{"compound": "Zr8Ge7TcO32", "space_group": "C2", "method": "r²SCAN", "density [g/cm³]": 6.04, "energy above competing phases [meV/atom]": 29, "cohesive energy [eV/atom]": 6.30}
{"compound": "HgBeSe2", "space_group": "I-42d", "method": "r²SCAN", "shear modulus [GPa]": 29, "Young's modulus [GPa]": 76}
{"compound": "(01-15) As2O8PbSr2 surface", "space_group": "R-3m", "method": "PBEsol", "surface energy [J/m²]": 0.59}
{"compound": "SiC6P2H18Cl4", "space_group": "P21/c", "method": "r2SCAN+rVV10", "density [g/cm³]": 1.59, "energy above competing phases [meV/atom]": 3, "cohesive energy [eV/atom]": 3.83}
{"compound": "Ni3Ta4", "space_group": "P6/mmm", "method": "r2SCAN+rVV10", "elongation of the equilibrium shape": 1, "flatness of the equilibrium shape": 1.1, "mean surface energy of the equilibrium shape [J/m²]": 2.98, "formation energy of a 5 nm particle [eV per atom]": 0.117, "sphericity of the equilibrium shape": 0.97}
{"compound": "Ag2GeHgS4", "space_group": "Pc", "method": "r²SCAN", "energy of the cheapest swap of two unlike atoms [eV]": 0.18}
{"compound": "Pr2MgIr2", "space_group": "Immm", "system": "(001) surface", "method": "r²SCAN", "work function [eV]": 2.40}
{"compound": "Cr3Li4Nb2O16Ti3", "space_group": "Cm", "method": "r2SCAN+U", "remark": "the magnetic order is undecided", "net magnetic moment [μB per atom]": 0.14}
{"compound": "MgZr8", "space_group": "Cmcm", "system": "(061) surface", "method": "r²SCAN", "work function [eV]": 3.76}
{"compound": "yttrium(III) selenide", "space_group": "R-3m", "method": "r2SCAN+D4", "net magnetic moment [μB per atom]": 0.00}
{"compound": "(010) Mo3Si3W2 surface", "space_group": "Ibam", "method": "r²SCAN", "work function [eV]": 4.06}
{"compound": "Na2O2Pd", "space_group": "Immm", "method": "r²SCAN", "volume [Å³ per atom]": 13.4}
{"compound": "monazite-type strontium selenate", "lab value": "formation enthalpy = -1143 kJ/mol (298 K)", "method": "r²SCAN", "formation energy [eV per atom]": -1.86}
{"compound": "HfN4Sc4", "space_group": "R-3m", "method": "r2SCAN+rVV10", "net magnetic moment [μB per atom]": 0.00}
{"compound": "Hf4O32ScSr23", "space_group": "Cmmm", "method": "r2SCAN0", "formation energy [eV per atom]": -3.16}
{"compound": "Be2Hf", "space_group": "P6/mmm", "method": "r2SCAN+rVV10", "net magnetic moment [μB per atom]": 0.00}
{"compound": "(10-11) InPt2Sn2 surface", "space_group": "P63/mmc", "method": "r²SCAN", "surface energy [J/m²]": 0.99}
{"compound": "(310) AlNSc3 surface", "space_group": "Pm-3m", "method": "r2SCAN+rVV10", "surface energy [J/m²]": 2.02}
{"compound": "(10-12) NiPrSb surface", "space_group": "P63/mmc", "system": "non-spin-polarized", "method": "r²SCAN", "work function [eV]": 3.23}
{"compound": "Ag2AlF7Zn weberite", "method": "r2SCAN+rVV10", "formation energy [eV per atom]": -2.59}
{"compound": "(10-11) WC-type vanadium nitride surface", "space_group": "P-6m2", "method": "RPBE", "adsorption energy of whole N2 in RPBE [eV]": -0.81}
{"compound": "Cd2MgS3", "space_group": "Cmc21", "method": "r2SCANh", "net magnetic moment [μB per atom]": 0.00}
{"compound": "Sb2Sr", "space_group": "C2/m", "method": "r²SCAN", "bulk modulus [GPa]": 35}
{"compound": "Ta7B4C4", "space_group": "Immm", "system": "(001) surface", "method": "RPBE", "adsorption energy of H by RPBE [eV]": 0.09}